Simulation summary

1. perovskite compound DyAlO3, equilibrium Pnma lattice, pseudocubic axes a, b, c from shortest to longest: r²SCAN+rVV10 (remark: this method missed its lab check) soft-mode frequency along the a axis 211 1/cm, b-axis soft-mode frequency 216 1/cm, frequency of the c-polarised soft phonon 216 1/cm, soft-mode fraction of the ionic dielectric constant along a 0.64, soft-mode fraction of the ionic dielectric constant along b 0.32, soft-mode fraction of the ionic dielectric constant along c 0.32
2. a-InGaZnO4 (low density, 4.75 g/cc), O atom (bonded to 1 In, 1 Ga and 2 Zn; 3.26 Å from the defect) at interstitial H (charge +1; as a hydroxyl; nearest metals Zn at 2.3 Å, Zn at 2.4 Å, In at 2.6 Å, Zn at 2.7 Å and Ga at 2.9 Å): r²SCAN (remark: not checked against measurements; a learned potential made the glass; without the cell's charged background, about 0.2 eV higher per unit of positive charge; with the core hole its sign may differ) initial-state O 1s core-level shift (CLS) from the mean O binding energy in the defect-free film 0.46 eV, initial-state O 1s core-level binding energy shift relative to the same atom in the defect-free structure 0.13 eV
3. amorphous indium-gallium oxide (3:1 In:Ga), O atom (bonded to 2 In and 2 Ga at 1.88 to 2.31 Å), melt-quench model no. 1, without defects: r²SCAN with semicore states (remark: such values missed their lab check; a learned potential made the glass) ¹⁷O quadrupolar coupling constant C_Q 2.60 MHz
4. zinc-blende aluminum phosphide (F-43m, #216), As_i: r²SCAN (remark: the guest may have taken a host atom's site) nearest-neighbour As–P distance, charge state +3 2.35 Å
5. α-quartz SiO2(0001) with 9.7 geminal silanols per nm², etch step (*O)Si(OH)3 + HCOOH(g) → *OH + Si(OCHO)(OH)3(g) (HCOOH breaking the last Si-O back bond; once the site has reacted with 1 H2O), 1.44 nm² cell: r²SCAN+rVV10 (remark: this method missed its lab check on barriers) activation barrier relative to the adsorbed state 2.11 eV, energy of the TS referenced to the separated reactants 1.35 eV, Ea,rev (from the adsorbed products) 1.58 eV
6. silicon, C_Si-C_i, minimum-energy configuration at every charge state: DD-r²SCAN (remark: the spin is unsure) (0/-1) acceptor level above the valence band 1.07 eV, pressure coefficient of ε(0/-1) − EV -13 meV/GPa, ∂(E_CBM − ε(0/-1))/∂P -4 meV/GPa
7. BH2Cl_ads on molybdenum (110): detailed balance with unit sticking on rev-vdW-DF2 (remark: this method missed its lab check on binding energies) desorption rate constant at 200 °C, log10(k/s⁻¹) -11.4, desorption rate constant at 300 °C, log10(k/s⁻¹) -6.4, desorption rate constant at 400 °C, log10(k/s⁻¹) -3.0
8. 4H-silicon carbide, Mg_Si-V_C, 4H polytype, charge -1, spin 1/2, on the hexagonal site of C and the quasi-cubic site of Si, about Cs symmetry, nucleus: Si with 4 C at 1.88 to 1.89 Å, 6.26 Å from the atom with the most spin, mean of 2 alike: PBEsol on HSE06 geometries Voronoi atomic spin population ρ 0.011 electrons
9. polar orthorhombic (Pca21) HfO2 with Si on 6.25% of the cation sites, Hf30Si2O64 SQS (one configuration), (001) film strained biaxially by -1%, collective polarization reversal with role reversal of polar and spacer layers: r²SCAN+rVV10 (remark: not checked against measurements) ferroelectric switching barrier 45.3 meV per formula unit, ΔE(reversed − initial), same dopant site occupancy -1.4 meV per formula unit, Ps along c (ΔP/2) 45.2 μC cm⁻²
10. gas-phase reaction ZrCp(OiPr)3 → ZrCp(OH)(OiPr)2 + propene: PBE0-D3(BJ) (remark: not checked against measurements) HTS − H_reactants at 298 K, single step 259.3 kJ mol⁻¹, entropy change from reactants to transition state at 298 K and 1 bar, one step -5 J/(mol K)
11. heavily B-doped 4H-SiC (P6_3mc) with 2.78% substitution on the Si sublattice (1.3×10²¹ cm⁻³), r2SCAN cell dimensions of the dopant-free crystal, periodic neutral dopants, h site 4-fold coordinated by C, local point group 3m, spin-orbit effects excluded: HSE06 on r²SCAN geometries (remark: this method missed its lab check; another form is close in energy, and other methods may prefer it) conductivity effective mass of the undoped host with the same number of holes in the rigid-band model 1.03 m_0, rigid-band unscreened plasma energy of the pristine host at equal hole density 1.34 eV
12. cubic scandium trialuminide (Pm-3m, #221), free-standing (110) slab, 0.72 nm thick,, 5 atomic layers, Al-terminated on both sides, ordered N adlayer of 4.2 atoms/nm² on the top surface, T = 300 K, transport along [1-10]: RPBE on rescaled r²SCAN geometries (remark: not checked against measurements) width-normalized ballistic conductance at ΔEF = -0.2 eV 3.08 G₀/nm, width-normalized ballistic conductance at ΔEF = -0.1 eV 3.61 G₀/nm, width-normalized ballistic conductance at ΔEF = +0.1 eV 3.38 G₀/nm, width-normalized ballistic conductance at ΔEF = +0.2 eV 3.24 G₀/nm
13. amorphous HfO2 with 6.7 OH per nm², C atom (bonded to 3 H and In; one of 3 alike) of intact adsorbed InMe3, coverage 0.84 per nm²: PBEsol ΔSCF on r²SCAN+rVV10 geometries (remark: its lab check passed, but had no case like this; one small patch, and a learned potential made the glass) C 1s core-electron binding energy (CEBE) from the adsorbate-free substrate's vacuum level on a scale anchored to one measured line 287.36 eV
14. aqueous oxidation of the Si-H bond of Si(OSiH3)(SiH3)(OH)-H (a cluster model of silicon with oxygen) by H2O2, explicit solvation by 3 extra waters, 1 molar etchant, oxidation in more than one elementary step: ωB97M-V/SMD//B3LYP-D4 (remark: this method missed its lab check) gas-phase electronic component of the free-energy barrier at 25 °C 4.7 kJ mol⁻¹, implicit-solvent correction to the activation free energy at 25 °C 54.0 kJ mol⁻¹, ΔZPE‡ at 25 °C 1.2 kJ mol⁻¹, thermal correction to ΔH‡ at 25 °C (ZPE not included) -5.1 kJ mol⁻¹, -TΔS term in the Gibbs free energy barrier at 25 °C 64.1 kJ mol⁻¹
15. gas-phase dissociative ionization e⁻ + TiCpCl2 → TiCpCl⁺ + Cl + 2 e⁻: CCSD(T)//ωB97X-D3(BJ) (remark: not checked against measurements) thermochemical threshold Eth(0 K) 11.33 eV
16. electron-impact ion-pair formation from gas-phase AlCl(OH2) giving Al(OH2)⁺ and Cl⁻: r²SCAN-D4//ωB97X-D3(BJ) (remark: not checked against measurements) thermochemical threshold Eth(0 K) 6.80 eV
17. amorphous gallium-zinc oxide (1:1 Ga:Zn), O atom (bonded to 2 Ga and 1 Zn at 1.81 to 1.96 Å), melt-quench model no. 2, without defects: r²SCAN (remark: such values missed their lab check; a learned potential made the glass) ¹⁷O quadrupolar coupling constant C_Q 5.06 MHz, η (EFG) 0.43
18. YH2(NH2) → YH2 + NH2 (gas phase): B2GP-PLYP-D3(BJ)//ωB97X-D3(BJ) (remark: not checked against measurements) bond cleavage energy at 0 K 4.35 eV
19. gas-phase dissociative ionization e⁻ + ZrF4(NMe3) → ZrF4⁺ + NMe3 + 2 e⁻: r²SCAN-D4//ωB97X-D3(BJ) (remark: not checked against measurements) thermochemical threshold Eth(0 K) 14.58 eV
20. gaseous SnH2(vinyl), name: dihydrido(vinyl)tin: binary-encounter-Bethe (BEB) theory on Hartree-Fock orbitals with an ωB97M-V threshold (remark: not checked against measurements) total cross section for ionization by electron impact at 50 eV 9.75 Å², total cross section for ionization by electron impact at 70 eV 9.84 Å², total cross section for ionization by electron impact at 100 eV 9.19 Å², total cross section for ionization by electron impact at 200 eV 6.88 Å², total cross section for ionization by electron impact at 500 eV 3.86 Å², total cross section for ionization by electron impact at 1000 eV 2.30 Å²
21. cubic tungsten (Im-3m, #229), copper replacing tungsten at the pure edge (1/2)⟨111⟩ dislocation, dislocation with b = 1/2⟨111⟩ lying along ⟨112⟩ in the (110) slip plane, defect–image distance 7.7 Å along the line: GGA-PBEsol (remark: the same calculation in r2SCAN missed its lab check) defect–dislocation binding energy, positive for attraction 1.46 eV
22. RuAl(110) (clean surface), surface Ru atom (bonded to 6 Al and 4 Ru, and to Ga of the adsorbate; level with the adsorbate-free surface's top heavy atom) beside reacted GaCl3 (split into ClGa (on Ru) and 2 × Cl (on Al and Ru)), coverage = 1.00/nm2: r²SCAN ΔSCF on r²SCAN+rVV10 geometries (remark: its lab check passed, but had no case like this; other products may be lower) ruthenium 3d5/2 core-electron binding energy shift (ΔCEBE) from the same level in the substrate 0.01 eV, initial-state Ru 3d5/2 chemical shift referenced to the substrate signal 0.03 eV, Ru 3d5/2 final-state shift vs. the substrate line -0.02 eV
23. gas-phase dissociation Rh(MeCp)(CO)2 → Rh(MeCp)(CO) + CO: r²SCAN-D4//ωB97X-D3(BJ) (remark: not checked against measurements; a ground state's spin is unsure) bond cleavage energy at 0 K 2.56 eV
24. clean (0001) surface of ruthenium, trimethylaluminium adsorbed, cell footprint 1.01 nm²: optB88-vdW//r²SCAN+rVV10 (remark: not checked against measurements) adsorption energy for molecular (undissociated) adsorption, negative if favorable -1.68 eV
25. β-silicon nitride, V_N, N site in a shell of 3 Si, mean radius 1.73 Å, charge states +1 and 0 with net moments of 0 μB and 1 μB respectively: HSE (remark: such energies were too low in their lab check) vertical optical emission energy, conduction band to defect, charge +1 before capture 1.78 eV, vertical photoionization energy for electron emission from charge state 0 3.95 eV, vertical emission energy for radiative capture of a hole by the defect in charge state 0 1.82 eV, vertical photoionization energy for hole emission from charge state +1 3.99 eV
26. gas-phase dissociative ionization e⁻ + Ru(EtCp)Et(CO)2 → Ru(EtCp)(CO)2 + C2H5⁺ + 2 e⁻: PBE0-D3(BJ)//ωB97X-D3(BJ) (remark: not checked against measurements) thermochemical threshold Eth(0 K) 10.27 eV
27. amorphous indium-zinc oxide (1:1 In:Zn), In atom (bonded to 5 O; to 6 O without the defect; 2.69 Å from the defect) at an O vacancy (charge 0; the missing O was bonded to 3 In; nearest metals In at 1.8 Å, In at 1.9 Å, In at 2.7 Å, Zn at 3.0 Å and Zn at 3.3 Å): r²SCAN (remark: not checked against measurements; a learned potential made the glass; with the core hole its sign may differ) initial-state In 1s core-level shift (CLS) from the mean In binding energy in the defect-free film 0.16 eV, initial-state In 1s core-level binding energy shift relative to the same atom in the defect-free structure 0.27 eV
28. hydroxylated α-Al2O3(0001) surface with 15.3 bridging OH groups per nm², C atom (in C5HF6O2, which has no bond to the surface; bonded to 3 F and C; one of 2 alike) of reacted hexafluoroacetylacetone (enol) (split into C5HF6O2 (with no bond to the surface) and H (on O)), coverage = 0.73/nm2: r²SCAN ΔSCF on r²SCAN+rVV10 geometries (remark: not checked against measurements; other products may be lower) C 1s core-level shift (CLS) referenced to C in gas-phase hfacH bound to 3 F and C with bond lengths to heavy atoms of 1.32, 1.34, 1.35 and 1.54 Å -2.25 eV, initial-state part of the C 1s shift (relative to C bonded to 3 F and C in gaseous Hhfac, 1.32, 1.34, 1.35 and 1.54 Å from its heavy neighbours) -1.43 eV, final-state (screening) part of the C 1s shift (relative to C bonded to 3 F and C in gaseous Hhfac, 1.32, 1.34, 1.35 and 1.54 Å from its heavy neighbours) -0.82 eV
29. Hf in place of one Ni atom 0.5 Å below the Ni/Si-terminated NiSi(111) surface, axes b < a < c: r²SCAN+rVV10 on rescaled rev-vdW-DF2 geometries (remark: the same calculation in rev-vdW-DF2 missed its lab check on pure metals; metastable, as a structure with a displaced host atom lies lower; reference state: metastable, as a structure with a displaced host atom lies lower) E_segr from a like site at 4.0 Å depth to this site (negative if exothermic) -2.00 eV
30. pre-reaction complex of the gas-phase oxidative addition Rh(CH2CHCH2)(CO) + Si2H6 → Rh(CH2CHCH2)(SiH3)2(CO), calculated as a singlet: ωB97M-V//ωB97X-D3(BJ) (remark: not checked against measurements) enthalpy at 298 K with respect to the infinitely separated reactants -142.4 kJ mol⁻¹
31. F at the Σ9 (221)[1-10] symmetric tilt grain boundary in fcc Rh, one solute atom per 0.87 nm²: r²SCAN (remark: not checked against measurements; the host has moments that may be an artifact) ΔE_seg,FS from substitutional bulk Rh, solute in as-cleaved position, negative if bound -3.15 eV
32. pair of neutral Sc and Se atoms in vacuum, lowest state found, a positive value means Se is the positive end of the dipole: scalar-relativistic r²SCAN electric dipole moment at an internuclear distance of 1.2 Å -0.94 D, electric dipole moment at an internuclear distance of 1.3 Å 0.30 D, electric dipole moment at an internuclear distance of 1.4 Å -0.91 D, electric dipole moment at an internuclear distance of 1.5 Å -1.91 D, electric dipole moment at an internuclear distance of 1.6 Å -2.74 D, electric dipole moment at an internuclear distance of 1.8 Å -3.74 D